Simulation summary

Cd<sub>3</sub>MgSe<sub>4</sub> (P3m1, #156) | DD-r2SCANH | calculated largest spacing between adjacent energy levels near the Fermi level 2.409 eV | calculated energy gap between occupied and unoccupied states 2.409 eV
Ge2ZrTiO6 (R3m) | DD-RSH-CAM | calculated largest spacing between adjacent energy levels near the Fermi level 4.134 eV | calculated energy gap between occupied and unoccupied states 4.134 eV
MgZn6S3Te4 (Cm), As substituting for Te (site 3 of 4), 1 in 12 | DFT (r2SCAN) | calculated largest spacing between adjacent energy levels near the Fermi level 1.492 eV | calculated energy gap between occupied and unoccupied states 0.000 eV
AlInSb<sub>2</sub> (P-4m2, #115) | DFT-LDA | calculated largest spacing between adjacent energy levels near the Fermi level 0.380 eV | calculated energy gap between occupied and unoccupied states 0.380 eV